Simulation summary

- AlNbTiC [P6₃mc, hexagonal]: DFT-PBEsol resistivity at 300 K 17.9 μΩ cm [lab value: AlNbTiC (P63/mmc): resistivity 78 μΩ cm (300 K)]
- AlIn₄N₅ [R3m, rhombohedral], uniaxial [11̄00] strain of -4.5%, laterally clamped: PET-OMat-S (machine-learned potential) lowest optical phonon at the zone centre (negative if imaginary) 51.74 cm⁻¹
- Cs2HfCl4Br2 [C2/m]: r2SCAN+D3(BJ) formation energy -2.29 eV/atom
- Re₃Ir [Pm3̄m, cubic]: DFT-PBEsol volume 14.4 Å³/atom